Calculated properties

formula & space group & system & theory & V/N [Å3/atom] \\
\hline
Mg$_{3}$SeTe$_{2}$ & #156 & - & PET-MAD-S 1.6 (machine-learned potential) & 31.1 \\
ordered MoSe$_{1.5}$Te$_{0.5}$ & #156 & -1.5% uniaxial strain along [11-20] & r2SCAN+D3(BJ) & 21.4 \\